First-principles data

HZO [#7], La_Hf, spin-3/2 center of approximate C1 symmetry in the +2 charge state, polar o-phase, Hf and Zr ordered on alternate (001) planes by r²SCAN on HSE06 geometries (remark: a lower, rearranged state exists; the defect's images may have set the spin's place) -> total spin population on the Hf atoms -0.05 electrons, total spin population on the La atoms 0.04 electrons, total spin population on the O atoms 3.05 electrons, total spin population on the Zr atoms -0.05 electrons
otherwise H-terminated Ge(001)-(2×1), reaction SiHCl3(g) → SiHCl2* + Cl* (dissociative adsorption) at the two atoms of one dimer (bare Ge and bare Ge), lateral cell area of 2.56 nm² by rev-vdW-DF2//r²SCAN+rVV10 (remark: not checked against measurements) -> reactant adsorption energy (negative if bound) -0.35 eV, reaction energy relative to the separated reactants -1.32 eV
a-Si3N4 with 4.3 NH2/nm² and 4.3 NH/nm², reaction N-H* + HfCl4 → N-HfCl3* + HCl at a full inhibitor layer of pivalic acid (bound by tBuCOOH + NH2* → C5H9O2* + NH3; 3.4 per nm²), 10 Pa gas pressure, 1.16 nm² cell by transition-state theory on rev-vdW-DF2//r²SCAN+rVV10 (remark: not checked against measurements; from a constrained structure, not a true saddle; its edge-sharing tetrahedra may be unusually reactive; one patch of a glass that a learned potential made; the slab has a lower form; with estimated vibrations) -> Arrhenius activation energy referenced to the adsorbed state at 250 °C 3.71 eV, decadic logarithm of the rate coefficient in s⁻¹ for reaction out of the adsorbed state at 250 °C -24.9, log10 of the reactive sticking coefficient at 250 °C -39.3
alpha-gallium nitride, Er_Ga, 1 × 10²⁰ neutral defects per cubic centimeter by r²SCAN + T-matrix and Boltzmann transport (remark: this method missed its lab check) -> average inverse relaxation time for phonon-defect scattering at 1 THz (mass term only) 0.099 ns⁻¹, average inverse relaxation time for phonon-defect scattering at 1.5 THz (mass term only) 0.60 ns⁻¹, average inverse relaxation time for phonon-defect scattering at 2 THz (mass term only) 2.6 ns⁻¹, average inverse relaxation time for phonon-defect scattering at 3 THz (mass term only) 41 ns⁻¹, average inverse relaxation time for phonon-defect scattering at 4 THz (mass term only) 87 ns⁻¹, average inverse relaxation time for phonon-defect scattering at 6 THz (mass term only) 30 ns⁻¹
reaction AlCpCl2* → AlCpCl* + Cl* on Al/Sc-terminated Al3Sc(111) by r²SCAN+rVV10//rev-vdW-DF2 (remark: this method puts whole depositions too far uphill) -> reaction energy E_rxn, non-interacting separate adsorbates -0.13 eV
SiO on a tetragonal MoSi2(110) surface terminated by both Mo and Si atoms by detailed balance with unit sticking on r²SCAN+rVV10//rev-vdW-DF2 (remark: the same calculation in rev-vdW-DF2 missed its lab check on binding energies) -> log₁₀ of the desorption rate coefficient in s⁻¹ at 200 °C -11.1, log₁₀ of the desorption rate coefficient in s⁻¹ at 300 °C -6.3, log₁₀ of the desorption rate coefficient in s⁻¹ at 400 °C -2.9
amorphous Ga2O3, O atom (bonded to 3 Ga; 3.77 Å from the defect) at an O vacancy holding one H (charge +1; as H on metal; the missing O was bonded to 3 Ga; nearest metals Ga at 1.8 Å, Ga at 2.0 Å, Ga at 2.9 Å, Ga at 3.0 Å and Ga at 3.4 Å) by HSE06 on r²SCAN geometries (remark: such values missed their lab check; a learned potential made the glass) -> ¹⁷O quadrupole coupling constant (C_Q) 5.38 MHz
MoOCl2 on β-Mo2N(001) with both Mo and N atoms in the terminating layer by optB88-vdW//rev-vdW-DF2 (remark: the same calculation in rev-vdW-DF2 missed its lab check; some starts fell apart, so it may be short-lived) -> adsorption energy, with more negative values meaning stronger binding -5.00 eV, formation energy taking Mo(s), HCl(g), H2O(g) and H2(g) as the reference states -4.22 eV
beta-ZrF4 (-111), reaction Zr* + 4 F* + 4 Hhfac(g) → Zr vacancy + Zr(hfac)4(g) + 4 HF(g) at a top Zr atom (originally bonded to 6 F), A = 1.80 nm² per surface cell by ωB97M-V//r²SCAN+rVV10 (remark: r2SCAN+rVV10 missed its lab check on which materials etch) -> overall reaction energy per atom removed 1.95 eV
L12 LaSn3 [Pm-3m] by TASK (remark: not checked against measurements; the lattice has imaginary phonons at 295 K in one or more functionals) -> ρ₀λ product (constant mean free path approximation) 9.53 ×10⁻¹⁶ Ω m²
cation-codoped polar orthorhombic HfO2 containing La (12.5% of cation sites) and Ta (12.5% of cation sites), unstressed, one Hf24La4Ta4O64 SQS, uniform polarization inversion, polar → tetragonal → reversed polar by LDA (remark: the same calculation in r2SCAN+rVV10 missed its lab check; the polar phase is strongly distorted; the tetragonal structure is no minimum here, so the path may pass by others; real films switch at far lower fields) -> intrinsic coercive field from the maximum slope of the switching path, forward 9.7 MV/cm, intrinsic switching field from the maximum slope of the energy path, backward 10.7 MV/cm
pair of neutral V and Cr atoms in vacuum, head-on approach along the lowest potential curve found, at the stated c.m. energy by scalar-relativistic CCSD(T) (remark: not checked against measurements; less sure, as one determinant describes the pair poorly) -> distance of closest approach r0 at E = 1 eV 1.425 Å, distance of closest approach r0 at E = 3 eV 1.343 Å, distance of closest approach r0 at E = 10 eV 1.227 Å
hydroxylated monoclinic ZrO2(-111), with 2.3 terminal OH, 2.3 bridging OH and 2.3 H2O per nm², band of the bend of OH bonded to two Zr (the lower in wavenumber of 2 such; 3 modes per cell), 1.3 nm² cell by PBEsol (remark: such values missed their lab check in r2SCAN+rVV10) -> intensity-weighted mean harmonic frequency 806 cm^-1
CoAl [Pm-3m], free-standing 1.2 nm thick (110) film, 6 atomic layers, 300 K, current along [001] by r²SCAN on rescaled PBEsol geometries (remark: not checked against measurements) -> G_ball/W (ΔEF = -0.2 eV) 10.5 G₀/nm, G_ball/W (ΔEF = -0.1 eV) 11.1 G₀/nm, G_ball/W (ΔEF = +0.1 eV) 9.47 G₀/nm, G_ball/W (ΔEF = +0.2 eV) 9.76 G₀/nm
zinc-blende BP [F-43m], Ge on P's site, charge -1, no free-carrier scattering, 1e20 defects/cm³ by r²SCAN + T-matrix and Boltzmann transport (remark: this method missed its lab check on dopants that give free carriers) -> κ_lat(200 K) 326 W m⁻¹ K⁻¹, κ_lat(400 K) 147 W m⁻¹ K⁻¹, κ_lat(600 K) 103 W m⁻¹ K⁻¹
rhodium [#225], freestanding 1.21-nm-thick (110)-oriented thin film, 9 monolayers by RPBE on rescaled r²SCAN geometries (remark: this method missed its lab check on elements' work functions) -> WF 4.34 eV